Calculated properties

compound  symmetry  case  functional  remark  result
RuNbO₄  Cmmm, #65  -  GGA-PBEsol  -  electronic DOS in a window of about ±0.2 eV centered on the Fermi energy 0.690 states/eV per atom
Au₅Ag₃  I4/mmm, #139  +2% biaxial strain in the (110) plane  GGA-PBEsol  doubtful: the k-mesh, or the interpolation on it, may be too coarse  electronic DOS in a window of about ±0.2 eV centered on the Fermi energy 0.264 states/eV per atom
Zr₃O  R-3c, #167  -  LDA  -  electronic DOS in a window of about ±0.2 eV centered on the Fermi energy 0.463 states/eV per atom
Cr₂GaCuSe₆  R3, #146  -  GGA-PBEsol  -  electronic DOS in a window of about ±0.2 eV centered on the Fermi energy 0.343 states/eV per atom; spin polarization ratio near the Fermi energy 54.14 %; maximum local spin moment 2.530 μ_B
AgW  Pmma, #51  -  LDA  -  electronic DOS in a window of about ±0.2 eV centered on the Fermi energy 0.687 states/eV per atom; mean Fermi speed 4.481 10⁵ m/s
anti-NiAs-type NbN  -  started as NiAs type  LDA  -  electronic DOS in a window of about ±0.2 eV centered on the Fermi energy 0.288 states/eV per atom; mean Fermi speed 4.779 10⁵ m/s; total energy with respect to the WC structure type 151.8 meV atom⁻¹
MoW₄N₅  P-6m2, #187  +1% uniaxial strain along [0001]  revPBE  -  electronic DOS in a window of about ±0.2 eV centered on the Fermi energy 0.569 states/eV per atom
In4NP2Sb  P-4m2  +6.75% shear strain between [001] and [100]  revTPSS  doubtful  electronic DOS in a window of about ±0.2 eV centered on the Fermi energy 0.078 states/eV per atom
NbSnS2  P63/mmc  at 6 GPa  r²SCAN  -  electronic DOS in a window of about ±0.2 eV centered on the Fermi energy 0.287 states/eV per atom
InBP₂  P3m1, #156  -  LDA (VWN)  -  electronic DOS in a window of about ±0.2 eV centered on the Fermi energy 0.144 states/eV per atom
Ni3Au  Fm-3m  -  GGA-PBEsol  -  electronic DOS in a window of about ±0.2 eV centered on the Fermi energy 1.367 states/eV per atom; mean Fermi speed 2.246 10⁵ m/s; spin polarization ratio near the Fermi energy -60.14 %; maximum local spin moment 0.536 μ_B
YGaN2  P4/mmm  -  LDA (VWN)  doubtful  electronic DOS in a window of about ±0.2 eV centered on the Fermi energy 0.159 states/eV per atom
MoSnS₄  P-3m1, #164  -  r²SCAN+rVV10  -  electronic DOS in a window of about ±0.2 eV centered on the Fermi energy 0.231 states/eV per atom
TaTiSi₂  Pmm2, #25  -  TPSS  -  electronic DOS in a window of about ±0.2 eV centered on the Fermi energy 0.537 states/eV per atom
TiWRh2  P4/mmm  -  WC  -  electronic DOS in a window of about ±0.2 eV centered on the Fermi energy 0.900 states/eV per atom; mean Fermi speed 4.071 10⁵ m/s
ZrCo₂Si₂  I4/mmm, #139  +2.25% shear strain between [100] and [001]  GGA-PBEsol  -  electronic DOS in a window of about ±0.2 eV centered on the Fermi energy 0.517 states/eV per atom; elastic strain energy 2.560 meV atom⁻¹; shear stress component 2.779 GPa
HfN  Fm-3m  on the lattice of NbN  optB88-vdW  -  electronic DOS in a window of about ±0.2 eV centered on the Fermi energy 0.291 states/eV per atom; mean Fermi speed 11.21 10⁵ m/s
NbTiZrN₃  Imm2, #44  -  GGA-PBE  -  electronic DOS in a window of about ±0.2 eV centered on the Fermi energy 0.392 states/eV per atom
Sn₈AuNi  C222, #21  -1% biaxial strain in the (001) plane  LDA  -  electronic DOS in a window of about ±0.2 eV centered on the Fermi energy 0.372 states/eV per atom; elastic strain energy 2.223 meV atom⁻¹; direction-averaged in-plane stress σip (positive for tension) -1.615 GPa
Co₃Ti₃Ge₂Si  P-62m, #189  -0.5% biaxial strain in the (0001) plane  GGA-PBE  doubtful: the average over energy may be far from the value at the Fermi level itself, and can even change the other way  electronic DOS in a window of about ±0.2 eV centered on the Fermi energy 0.817 states/eV per atom
ZrMoP2  Imm2  +1.5% uniaxial strain along [001]  GGA-PBE  -  electronic DOS in a window of about ±0.2 eV centered on the Fermi energy 0.298 states/eV per atom
Ti₃CN₂  P-3m1, #164  +1.5% biaxial strain in the (11-20) plane, other dimensions held  LDA  doubtful: the k-mesh, or the interpolation on it, may be too coarse  electronic DOS in a window of about ±0.2 eV centered on the Fermi energy 0.403 states/eV per atom
MoTaSe₃Te  -  freestanding sheet, +2% biaxial strain in its plane  r²SCAN  -  electronic DOS in a window of about ±0.2 eV centered on the Fermi energy 0.444 states/eV per atom; elastic strain energy 10.29 meV atom⁻¹; mean in-plane 2D stress (positive = tensile) 2.372 N/m
Cu  I4/mmm, #139  -  r²SCAN  -  electronic DOS in a window of about ±0.2 eV centered on the Fermi energy 0.279 states/eV per atom; mean Fermi speed 11.72 10⁵ m/s